Calculated properties

* CaMgO₂ (space group Pmmn): MACE-MPA-0 (machine-learned potential) atomic volume 12 A^3/atom
* V2Pd3Au3 (space group Fmmm): DFT-PBEsol longitudinal sound velocity v_l (polycrystalline) 4.459 km/s, shear sound speed (polycrystalline) 2.178 km/s, θ_D from elastic constants 293.6 K
* TaMoCo₄Al₂ (space group P4/mmm), biaxial ε_∥ = +1.5%, (001) plane: MACE-MPA-0 (machine-learned potential) strain energy 1.189 meV per atom, mean in-plane stress σ_∥ (positive = tensile) 1.152 GPa
* C2H12In2N2 (space group P21/c): HSE06+D3(BJ) (remark: doubtful: it includes the strain energy of another functional's geometry) E_f 0.0 eV per atom